Simulation summary

crystal, symmetry, system, functional, remark, result, experiment
Sn2TiBa3O9, P-3m1, "substitutional Pb on the Sn site, substituted fraction x = 1/4", DD-RSH-CAM, -, theoretical widest gap near the Fermi level 4.180 eV; theoretical gap between filled and empty levels 4.180 eV, -
Sn2La2Sr, P4/mbm, -, GGA-PBEsol, without LO-TO splitting, highest zone-center phonon 146 cm⁻¹, -
Bi2MgF12, P-1, "substitutional O on the F site (site 4 of 6), substituted fraction x = 1/24", r²SCAN+D3(BJ), -, lattice constant a 5.055 Å; lattice constant b 5.452 Å; lattice constant c 8.650 Å; mean distance from the doped site to its 2 nearest neighbours 2.109 Å; change in volume per atom 0.407 %, -
Cu3NiCo, Cm, -, r²SCAN, -, bulk modulus 182 GPa, -
orthorhombic LaYO3, Pnma, "(100) surface, 9.1 Å film", r²SCAN, -, ionization energy 5.40 eV, -
Ta4W3, R-3m, "Nb substituting for Ta (next to 5 Ta and 3 W), 1 in 16", r²SCAN, -, density of states within about 0.4 eV of the Fermi level 0.795 states/eV per atom, -
chalcopyrite ZnSiAs2, I-42d, "In substituting for Zn, 1 in 8", HSE, -, theoretical widest gap near the Fermi level 1.714 eV; theoretical gap between filled and empty levels 0.000 eV, "undoped ZnSiAs2 (chalcopyrite, I-42d): band gap = 1.7 eV (300 K, direct)"
InSiS3, C2/m, "atomically thin sheet, number of layers: 1", mTASK, -, electron affinity 3.81 eV, -
BiSb7O14, P1, -, r²SCAN, -, median energy of the optical transitions 6.835 eV, -
Y2VO5, C2/c, "Sb substituting for V, 1 in 4", revM11, doubtful, theoretical widest gap near the Fermi level 8.625 eV, -
Ca5Pt2, C2/c, "(001) surface, 3.7 Å film", r²SCAN, -, work function 2.75 eV, -
VWTa2S8, P-6m2, -, rVV10, -, spin polarisation near the Fermi level -12.89 %; largest spin moment on one atom 0.864 μB, -